Computed values

## Mg2NiH4 (I-42m)
r2SCAN+rVV10, without spin-orbit coupling, averaged at 300 K results
⟨mh*⟩: 0.50 mₑ

## antimony selenobromide (Pnma, orthorhombic)
r2SCAN+D4, averaged at 300 K results
⟨mh*⟩: 0.96 mₑ

## Pb2IBr2Cl (Pmc21)
r2SCAN+rVV10, averaged at 300 K results
⟨mh*⟩: 1.38 mₑ

## Ac2CoFeO6 (Fm-3m)
r2SCAN+U, averaged at 300 K results
⟨mh*⟩: 3.56 mₑ

## Ge2Te3I4 (P-3m1, trigonal)
r2SCAN+D4, averaged at 300 K results
⟨mh*⟩: 0.88 mₑ

## NaTlSb2S4 (C2)
r2SCAN+rVV10, averaged at 300 K results
⟨mh*⟩: 0.39 mₑ

## Mn2TlAsSe (I4mm)
r2SCAN, averaged at 300 K results
⟨mh*⟩: 1.21 mₑ

## bismuth bromide (C2/m, monoclinic)
r2SCAN+rVV10, averaged at 300 K results
⟨mh*⟩: 2.05 mₑ

## CuGa2Si2As5 (P1, triclinic)
a calculation of effective masses (r2SCAN on HSE06's structure, without spin-orbit coupling) results
⟨mh*⟩: 0.35 mₑ
electron DOS mass: 0.28 mₑ
lightest principal electron mass: 0.16 mₑ
maximum directional electron effective mass: 0.21 mₑ
CB to CB+1 separation ΔE at the CBM k-point: 0.80 eV
hole density-of-states effective mass: 0.70 mₑ

## BaPb3S4 (Pm-3m, cubic)
r2SCAN+rVV10, averaged at 300 K results
⟨mh*⟩: 0.21 mₑ

## NbSe2IBr (Cm, monoclinic)
r2SCAN+rVV10, averaged at 300 K results
⟨mh*⟩: 1.94 mₑ

## KMgP (P4/nmm, tetragonal)
a calculation of effective masses (r2SCAN on HSE06's structure, without spin-orbit coupling) results
⟨mh*⟩: 0.96 mₑ
electron DOS mass: 0.24 mₑ
lightest principal electron mass: 0.24 mₑ
maximum directional electron effective mass: 0.29 mₑ
CB to CB+1 separation ΔE at the CBM k-point: 0.25 eV
hole density-of-states effective mass: 3.27 mₑ

## CaBiS2I (C2/m, monoclinic)
r2SCAN, averaged at 300 K results
⟨mh*⟩: 1.36 mₑ

## CdSiN2 (I-42d, tetragonal)
r2SCAN, averaged at 300 K results
⟨mh*⟩: 1.15 mₑ

## ThMg2Ge2 (P-3m1, trigonal)
r2SCAN+rVV10, averaged at 300 K results
⟨mh*⟩: 0.45 mₑ

## Rb2Au3TlSb2 (R-3m, rhombohedral)
r2SCAN+rVV10, averaged at 300 K results
⟨mh*⟩: 0.77 mₑ